First-principles data

[DFT-LDA] Hf4AlP (I422), (100) surface, 6.5 Å film: density of states within about 0.2 eV of the Fermi level = 0.748 states/eV per atom
[r2SCAN+rVV10] orthorhombic Cu2 Te1 (#63), ultrathin sheet, 1 layer: density of states within about 0.2 eV of the Fermi level = 0.467 states/eV per atom
[MS-PBEl] hexagonal Ga1 La1 Rh1 (#189): density of states within about 0.2 eV of the Fermi level = 0.808 states/eV per atom
[r2SCAN+SOC] cubic Sc1 Zn2 Zr1(1 1 0) slab (#225), 9.3 Å film: density of states within about 0.2 eV of the Fermi level = 0.866 states/eV per atom
[vdW-DF] Cu3Au-type MnNi3: density of states within about 0.2 eV of the Fermi level = 1.030 states/eV per atom, mean Fermi velocity = 2.355 10⁵ m/s, spin polarisation near the Fermi level = 8.66 %, largest spin moment on one atom = 3.154 μB [expt.: ordered moment 3.18 μB (powder, for Mn, ordered, W = 0.905, neutron diffraction)]
[GGA-PBEsol] cubic Al1 Fe1 Ru1 Ti1(1 1 0) slab (#216), 6.3 Å film: density of states within about 0.2 eV of the Fermi level = 0.956 states/eV per atom, spin polarisation near the Fermi level = -34.09 %, largest spin moment on one atom = 1.790 μB
[HSE] Cr1 Rh3, thin (100)-oriented layer, about 8 Å thick, with Pt for the outermost Cr: density of states within about 0.2 eV of the Fermi level = 0.887 states/eV per atom
[OFR2] tetragonal Al1 Au2 Ba1 Ga1 (#129): density of states within about 0.2 eV of the Fermi level = 0.578 states/eV per atom
[HSE12] Ag4Cu (I4/m), (100) surface, 9.5 Å film (remark: doubtful): density of states within about 0.2 eV of the Fermi level = 0.209 states/eV per atom
[HSE] tetragonal Cu1 Ge1 P2(1 1 0) slab (#122), 3.7 Å film: density of states within about 0.2 eV of the Fermi level = 0.343 states/eV per atom
[rev-vdW-DF2] rhombohedral C4 Nb2 Ta1 W1(11-20) slab (#160), 4.7 Å film: density of states within about 0.2 eV of the Fermi level = 0.583 states/eV per atom
[HSE] Nb5S4 (I4/m): density of states within about 0.2 eV of the Fermi level = 0.401 states/eV per atom
[GGA-PBEsol] orthorhombic Co2 Ge3 Rh1 Sc3(0 1 0) slab (#38), 16.6 Å film: density of states within about 0.2 eV of the Fermi level = 0.718 states/eV per atom
[GGA-PBEsol] monoclinic Cu1 Rh5(0 1 0) slab (#12), 7.5 Å film: density of states within about 0.2 eV of the Fermi level = 1.748 states/eV per atom
[SOGGA] monoclinic Nb2 Pt1 S4 Se2 (#12): density of states within about 0.2 eV of the Fermi level = 0.188 states/eV per atom
[HSE03] rhombohedral Cr1 Se8 V3 (#166), ultrathin sheet, 1 layer (remark: doubtful: the cells may be in different spin or electronic states, so their differences needn't come from the stated change): density of states within about 0.2 eV of the Fermi level = 0.180 states/eV per atom, spin polarisation near the Fermi level = 45.22 %, largest spin moment on one atom = 2.933 μB
[HSE] rhombohedral Sc4 Si1 Zn3(10-10) slab (#166), 6.7 Å film: density of states within about 0.2 eV of the Fermi level = 0.581 states/eV per atom
[r²SCAN] Ag2Cu (P4/nmm): density of states within about 0.2 eV of the Fermi level = 0.268 states/eV per atom
[r²SCAN] tetragonal Ba1 Ca1 Zn1(1 0 0) slab (#107), 13.5 Å film: density of states within about 0.2 eV of the Fermi level = 0.988 states/eV per atom
[HSE] tetragonal La1 Sc5 Zn4(1 1 0) slab (#123), 7.0 Å film: density of states within about 0.2 eV of the Fermi level = 0.880 states/eV per atom
[r²SCAN] orthorhombic In3 Sb1 Te2(1 0 0) slab (#71), 8.6 Å film: density of states within about 0.2 eV of the Fermi level = 0.257 states/eV per atom
[GGA-PBEsol] CoAg3Zn4 (P4/mmm), (110) surface, 10.1 Å film: density of states within about 0.2 eV of the Fermi level = 0.501 states/eV per atom
[vdW-DF-cx] Cu4 Ni1, thin (110)-oriented layer, about 8 Å thick ({210} on the underlying cubic axes), with Co for the outermost Cu: density of states within about 0.2 eV of the Fermi level = 1.345 states/eV per atom, spin polarisation near the Fermi level = -72.19 %, largest spin moment on one atom = 1.895 μB
[DFT-LDA] TaSn3S8 (C2/m), sheet, 2 layers: density of states within about 0.2 eV of the Fermi level = 0.150 states/eV per atom